Simulation summary

compound  system  method  remark  transition-state energy relative to the separated reactants [eV]  transition-state energy relative to the adsorbed state [eV]  TS energy on the inhibited surface relative to that on the uninhibited surface, each at its best site [eV]
amorphous SiO2 with 4.1 OH per nm²  reaction O-H* + HfCl4 → O-HfCl3* + HCl at a full inhibitor layer of trimethoxy(propyl)silane (bound by Si(nPr)(OMe)3 + H* → SiC5H13O2* + CH4O; 2.8 per nm²), less one molecule per cell,, 1.45 nm² cell  ωB97M-V//r2SCAN+rVV10  not checked against measurements; an unconfirmed saddle; one patch of a glass that a learned potential made; the slab has a lower form  -0.84  0.53  -0.12